1. diffusion of the Al self-interstitial along the coincidence interface of RuAl(110) with O-terminated α-quartz SiO2(0001), matched at 10:6 surface cells, rotated by 0°, SiO2 strained by 1.1% and -1%: RPBE (remark: the same calculation in r2SCAN missed its lab check; an idealized interface; not relaxed in its magnetic state; the interface was relaxed in a higher electronic state) migration barrier (along [001]) 1.76 eV, migration barrier (along [1-10]) 1.71 eV
2. W (Pm-3n, no. 223), Sc diffusion via vacancies, on W's site, paired with a vacancy of W: DFT (r2SCAN) (remark: not checked against measurements) migration barrier (along [010]) 3.63 eV, upper bound on the migration barrier (in all three dimensions) 3.80 eV, top of the highest hop in which the guest moves (above the lowest guest-vacancy pair) 3.63 eV, solute-vacancy binding energy (positive if they attract) 0.73 eV
3. Ti2AlN (P63/mmc), Zn migration by the vacancy mechanism, on Al's site, paired with a vacancy of Al: optB86b-vdW on r2SCAN geometries (remark: not checked against measurements; activation energies built on it missed their lab check) migration barrier (within the (001) plane) 0.70 eV, top of the highest hop in which the guest moves (above the lowest guest-vacancy pair) 0.64 eV
4. diffusion of the interstitial O along the coincidence interface of C54 TiSi2(001) with two sheets of graphene, matched at 1:4 surface cells, rotated by 0.1°, graphene strained by -2.8% and -3.4%, with a the shortest axis and c the longest: rev-vdW-DF2 (remark: the same calculation in r2SCAN missed its lab check; an idealized interface) migration barrier (along [110]) 1.53 eV, migration barrier (in the plane, perpendicular to [110]) 1.36 eV, migration barrier in the easiest direction minus the bulk's 0.99 eV, migration barrier in the easiest direction minus the bulk's, plus the segregation energy -1.57 eV
5. NiSi (Pnma, no. 62), Cr diffusing interstitially, axes b < a < c: DFT (r2SCAN) (remark: not checked against measurements) migration barrier (within the (100) plane) 2.56 eV, upper bound on the migration barrier (in all three dimensions) 2.69 eV, solution energy at the highest saddle (against bulk Cr) 4.52 eV, energy of the true interstitial above the lowest form, where it takes a host atom's site 1.70 eV, migration barrier as a true interstitial, never resting on a host atom's site 0.86 eV
6. RuAl (Pm-3m, no. 221), Ge diffusion via vacancies, starting from Ge on Ru's site and a vacancy of Ru, whose lowest pair has Ge moved to Al's site: RPBE on r2SCAN geometries (remark: not checked against measurements; an upper bound; activation energies built on it missed their lab check) migration barrier (in all three dimensions) 2.16 eV, top of the highest hop in which the guest moves (above the lowest guest-vacancy pair) 1.60 eV
7. HfN (Fm-3m, no. 225), Os diffusion via vacancies, on N's site, paired with a vacancy of N: optB86b-vdW on r2SCAN geometries (remark: not checked against measurements; activation energies built on it missed their lab check) migration barrier (in all three dimensions) 3.22 eV, top of the highest hop in which the guest moves (above the lowest guest-vacancy pair) 2.18 eV
8. Mo₃Al (Pm-3n, no. 223), Mg diffusion via vacancies, on Mo's site, paired with a vacancy of Mo: RPBE on r2SCAN geometries (remark: not checked against measurements; an upper bound; activation energies built on it missed their lab check) migration barrier (along [010]) 3.61 eV, upper bound on the migration barrier (in all three dimensions) 3.84 eV, top of the highest hop in which the guest moves (above the lowest guest-vacancy pair) 2.32 eV